Computed values

Task: estimate the r2SCAN on HSE06 geometries result for Pd substituting for Ge (Pd_Ge) in rutile GeO2 (charge -1, spin 1/2, about C2h symmetry, nucleus: Pd with 6 O at 1.97 to 2.08 Å, part of the defect and with the most spin) (remark: transition-metal guests' couplings missed their lab check; the orbital term is left out, and may be large).
Answer: Pd-105 anisotropic hf coupling b (A_parallel = a_iso + 2b) -38.6 MHz